Computed values

| Compound | Space group | System | expt. | Theory | Remark | Result |
|---|---|---|---|---|---|---|
| PdAuIn2 | Fm-3m | - | - | BEEF-vdW | - | K0 77 GPa |
| Sr2Ca2SbBiO | I4mm | uniaxially strained by +2% along [001] | - | rev-vdW-DF2 | - | calculated band-gap energy 0.8 eV |
| ZrCoNiSi2 | I-4m2 | - | - | HISS | - | mean atomic volume 14 Å³/atom |
| TaIrRhZn | I-4m2 | uniaxially strained by +0.75% along [001] | - | PET-OMat-S (machine-learned potential) | - | lowest optical phonon frequency at Γ (imaginary shown as negative) 120.3 cm⁻¹ |
| CrRh5 | Cmmm | - | - | DFT-PBEsol | - | lowest optical phonon frequency at Γ (imaginary shown as negative) 148.1 cm⁻¹ |
| AgCuCdSnS4 | I-4 | - | - | r2SCAN+rVV10 | - | mean atomic volume 22 Å³/atom |
| BaIrSnO6 | P312 | lattice parameters set to BaIrGeO6 values | - | DFT-PBEsol | - | calculated band-gap energy 0.0 eV |
| K3TeH | Pm-3m | - | - | rSCAN | - | calculated lowest direct bandgap 3.633 eV |
| PdSb2 | Pnnm | - | - | DFT-PBEsol | - | D(E) averaged from about 0.2 eV below to about 0.2 eV above EF 0.382 states/eV per atom |
| TiNb | Pm-3m | - | - | DFT-r2SCAN | - | mean atomic volume 17 Å³/atom |
| Mg3Zn5Ge4 | P-43m | - | - | r2SCAN+D3(BJ)-ATM | - | D(E) averaged from about 0.4 eV below to about 0.4 eV above EF 0.117 states/eV per atom |
| ScAl5N6 | P-4m2 | +1.6% biaxial strain in the (110) plane | - | MS1 | - | mean atomic volume 11 Å³/atom |
| Ca2Zn2S3Se | Pm | - | - | DFT-r2SCAN | - | formation energy per atom -1.5 eV per atom |
| wurtz-stannite Ag2CdSiS4 | - | +1.6% biaxial (010) strain at constant perpendicular cell length | - | PET-OMAD-S+D3(BJ) (machine-learned potential) | - | lowest optical phonon frequency at Γ (imaginary shown as negative) 38.10 cm⁻¹ |
| ordered BaAs2.25P0.75 | P1 | - | - | DFT-HSE06 | - | frequency of the highest optical mode at Γ in the computed cell 456.3 cm⁻¹; alloy formation enthalpy from the P21/c parent compounds BaP3 and BaAs3 1.644 meV per atom |
| CdPbPAs | R3m | lattice parameters set to CdSnPAs values | - | DFT-r2SCAN | - | D(E) averaged from about 0.2 eV below to about 0.2 eV above EF 0.110 states/eV per atom |
| VSn2S3Se3 | R3 | +2.4% biaxial (0001) strain at constant perpendicular cell length | - | r2SCAN+D3(BJ) | - | mean distance to the closest neighbouring atom 2.490 angstrom; min. Se–1NN distance 2.664 angstrom; longest Se–neighbour distance in the first coordination sphere 2.675 angstrom |
| YAlN2 | P3m1 | - | - | PET-OMat-S (machine-learned potential) | - | elastic tensor component C44 39.01 GPa; isotropic Poisson ratio (VRH) 0.356; longitudinal sound velocity vl (polycrystalline) 6.676 km s⁻¹; shear sound speed (polycrystalline) 3.154 km s⁻¹; θD^el 433.4 K |
| BaSr5Mg2Ag4 | I4/mmm | - | - | HISS | - | D(E) averaged from about 0.4 eV below to about 0.4 eV above EF 0.714 states/eV per atom |
| NaLi2H3I2ClBr3 | P1 | - | - | PET-OMat-S+D3(BJ) (machine-learned potential) | - | mean atomic volume 26 Å³/atom |
| iron monosilicide (FeSi) | P6/mmm | - | FeSi (phase not stated): saturation moment per atom = 0.1 μB (5 K, disordered alloy, per Fe atom, magnetisation measurements) | r2SCAN+SOC | - | net magnetic moment μ 0.7 μB per atom |
| Mg4BiSbN6 | Cm | - | - | DFT-r2SCAN | - | static εr 10 |
| CaSn2 | P-3m1 | - | - | optPBE-vdW | without LO-TO splitting | highest Γ-point phonon frequency 149 cm⁻¹ |
| NbMoPd | P4/nmm | +2% biaxial (001) strain at constant perpendicular cell length | - | CHGNet 0.3.0 (machine-learned potential) | - | lowest optical phonon frequency at Γ (imaginary shown as negative) 31.54 cm⁻¹ |